Simulation summary

Task: estimate the PET-OMat-S (machine-learned potential) result for Mg2Hg2SSe3 (R3m).
Answer: elastic stiffness c44 13.90 GPa, Voigt-Reuss-Hill Poisson ratio ν_VRH 0.344, polycrystalline longitudinal sound velocity 3.490 km/s, polycrystalline shear wave velocity 1.704 km/s and elastic Debye temperature θD 187.9 K